First-principles data

According to r2SCAN+rVV10, Mg2SI2(01-11) surface (space group P-3c1) has a surface formation energy of 0.25 J m-2.
At the r2SCAN level, Ir2MnReHf4(11-23) surface (space group R-3m) (NSP calculation) shows a surface formation energy of 2.76 J m-2.
At the r2SCAN+rVV10 level, Ga2Mg29Te32(110) surface (space group P-42m) (remark: may be polar) shows a surface formation energy of 0.50 J m-2.
According to r2SCAN, the (010) surface of Pd5Tl3 (space group C2/c) has a surface formation energy of 1.01 J m-2.
At the r2SCAN level, AlMg2LiF8(001) surface (space group P-42_1m) shows a surface formation energy of 0.67 J m-2.
At the PBEsol level, the (114) surface of LuIr2B2 (space group I4/mmm) shows a surface formation energy of 2.16 J m-2.
At the r2SCAN level, the (2-1-11) surface of Ca7Bi2TeI6 (space group P-31m) shows a surface formation energy of 0.33 J m-2.
At the r2SCAN level, Nb3ScO6(0001) surface (space group P6_322) (remark: may be polar) shows a surface formation energy of 2.19 J m-2.
At the r2SCAN+U level, alpha-V2Cu3O8(011) surface shows a surface formation energy of 0.72 J m-2.
At the r2SCAN level, the (100) surface of CaCu5V2O12 (space group P21/m) shows a surface formation energy of 0.61 J m-2.
According to r2SCAN, GaCu6Ge(001) surface (space group P4/mmm) has a surface formation energy of 1.39 J m-2.
At the r2SCAN level, Ti2HfPdS6(11-26) surface (space group R-3) shows a surface formation energy of 0.50 J m-2.
At the r2SCAN level, MgSO4(301) surface (space group I-4) (remark: perhaps lowered by a distortion) shows a surface formation energy of 0.54 J m-2.
At the r2SCAN level, ZnHfSi(210) surface (space group Pnma) shows a surface formation energy of 1.42 J m-2.
According to r2SCAN, the (110) surface of Ta3Co3GaSiAs (space group P212121) (no spin) has a surface formation energy of 2.53 J m-2.
According to r2SCAN+rVV10, the (011) surface of Tb5Ag2Sb (space group Pna21) has a surface formation energy of 1.17 J m-2.